{"formula": "SrCa3Zr2S4Te4", "sg": "Amm2", "xc": "DFT (PBEsol)", "density of states within about 0.4 eV of the Fermi level [states/eV per atom]": 0.321}
{"formula": "TaOsP", "sg": "Pnma", "xc": "LAK", "density of states within about 0.4 eV of the Fermi level [states/eV per atom]": 0.297}
{"formula": "C10H6Br2AuI4N2", "sg": "P-1, no. 2", "xc": "optB88-vdW", "remark": "doubtful: a missing or small moment may come from starting with too little spin, or none", "density of states within about 0.4 eV of the Fermi level [states/eV per atom]": 0.112}
{"formula": "AlGaNAs", "sg": "Pmm2, no. 25", "case": "Pmm2 atomic arrangement with 22% mixed pairs", "xc": "DFT (PBEsol)", "density of states within about 0.4 eV of the Fermi level [states/eV per atom]": 0.178, "energy relative to the Pmm2 order with 44% unlike pairs [meV/atom]": 1.670}
{"formula": "HfPt6Ge6", "sg": "P6/mmm", "case": "on the lattice of HfCo6Ge6", "xc": "DFT (PBEsol)", "remark": "doubtful", "density of states within about 0.4 eV of the Fermi level [states/eV per atom]": 0.395}
{"formula": "Ba3In2Se6", "sg": "I4/mmm", "xc": "DFT (PBEsol)", "density of states within about 0.4 eV of the Fermi level [states/eV per atom]": 0.223}
{"formula": "intermetallic IrMn", "sg": "P4/mmm, no. 123", "case": "+2.4% shear, axes [110] and [001]", "xc": "r2SCAN meta-GGA", "density of states within about 0.4 eV of the Fermi level [states/eV per atom]": 1.107, "energy relative to the unstrained cell [meV/atom]": 3.798, "shear stress [GPa]": 3.689}
{"formula": "intermetallic Mg2Al", "sg": "Pnma, no. 62", "xc": "DFT-LDA", "density of states within about 0.4 eV of the Fermi level [states/eV per atom]": 0.395}